DFT results

Within BEEF-vdW, Ta3WCN2 (Imm2) (remark: doubtful: it includes the strain energy of another functional's geometry) is found to have an E_f of -0.59 eV per atom.
ReRu3 (P63/mmc) was studied in HSE06, where its E_f equals -0.14 eV per atom.
Within PBEsol, LaYAsSb (R3m) is found to have an E_f of -1.38 eV per atom.
Zr2CuAl (P4/mmm) was studied in PBEsol, where its E_f equals -0.32 eV per atom.
Within r2SCAN, LuHfNO2 (Imma) (remark: doubtful: two programs disagree under PBEsol) is found to have an E_f of -3.02 eV per atom.
HfZrCr4 (P-3m1) was studied in HSE06, where its E_f equals 0.75 eV per atom.
Fe2Co7Pd3 (Cm) was studied in r2SCAN (remark: doubtful: it relaxed to a cell whose proportions differ from the given one's by over 8%), where its E_f equals -0.03 eV per atom.
ErHf2Ga4 (I4/mmm) was studied in PBEsol (remark: doubtful), where its E_f equals -0.52 eV per atom.
Tl2H4AsPO8 (C2) was studied in PBEsol, where its E_f equals -1.41 eV per atom.
Y5FeAg4 (P4/mmm) was studied in r2SCAN (remark: doubtful: it includes the strain energy of another functional's geometry), where its E_f equals -0.21 eV per atom.
Within PET-OMat-S (machine-learned potential), Zr4Ga2S (C2/m) is found to have an E_f of -0.86 eV per atom.
NbCu2 (Immm) was studied in RPA@r2SCAN, where its E_f equals 0.14 eV per atom.